{"compound": "AsSeCl", "space_group": "C2/m, No. 12", "system": "at 3 gigapascals", "method": "DD-PBE0", "calculated VBM–CBM gap [eV]": 1.42}
{"compound": "pyrite PtN2", "system": "ε_[001] = +1.5%, uniaxial", "method": "sX-LDA", "calculated VBM–CBM gap [eV]": 1.58}
{"compound": "Cu3Ti", "space_group": "I4/mmm, No. 139", "system": "in the unit cell of TiAl3", "method": "HSE06", "calculated VBM–CBM gap [eV]": 0.00}
{"compound": "Hf2CSn", "space_group": "R-3m", "method": "r2SCAN+SOC", "calculated VBM–CBM gap [eV]": 0.00}
{"compound": "Ag8SF6", "space_group": "R-3, No. 148", "system": "(10-10) plane strained biaxially by +1.5%, remaining dimensions unchanged", "method": "LDA", "calculated VBM–CBM gap [eV]": 0.00}
{"compound": "Hg2PbZnSeTe3", "space_group": "Pmm2, No. 25", "system": "in the unit cell of ZnCdHg2SeTe3", "method": "M05-2X", "calculated VBM–CBM gap [eV]": 2.40}
{"compound": "Cs3RbPd2Te4", "space_group": "C2", "system": "at 4 GPa", "method": "HSE06", "calculated VBM–CBM gap [eV]": 1.19}
{"compound": "NiO2", "space_group": "P6_3mc, No. 186", "system": "(0001) plane strained biaxially by +1.5%, remaining dimensions unchanged", "method": "vdW-DF-cx", "remark": "doubtful: it relaxed to a cell whose proportions differ from the given one's by over 8%", "calculated VBM–CBM gap [eV]": 0.63}
{"compound": "InHfS", "space_group": "P4/nmm, No. 129", "method": "HSEsol+SOC", "calculated VBM–CBM gap [eV]": 0.00}
{"compound": "Au4K4SeS3", "space_group": "Pm, No. 6", "method": "HSE06", "calculated VBM–CBM gap [eV]": 2.96}
{"compound": "InPt4Y", "space_group": "F-43m, No. 216", "method": "HSE06", "calculated VBM–CBM gap [eV]": 0.00}
{"compound": "InZnTiHf", "space_group": "P4mm, No. 99", "system": "-1.2% isotropic strain within the (001) plane", "method": "HSE06", "calculated VBM–CBM gap [eV]": 0.00}
{"compound": "TiSi3Ge4", "space_group": "Pm, No. 6", "method": "HSE06", "calculated VBM–CBM gap [eV]": 0.00}
{"compound": "Na2SiSeO6", "space_group": "R3, No. 146", "system": "in the unit cell of Na2SiTeO6", "method": "HSE06", "calculated VBM–CBM gap [eV]": 4.06}
{"compound": "Rb2GeF4Br2", "space_group": "I4/mmm, No. 139", "system": "+2.25% isotropic strain within the (100) plane", "method": "B3PW91", "calculated VBM–CBM gap [eV]": 5.66}
{"compound": "AgAuPtY", "space_group": "I-4m2, No. 119", "system": "ε_[001] = -0.5%, uniaxial", "method": "r2SCAN+rVV10", "calculated VBM–CBM gap [eV]": 0.00}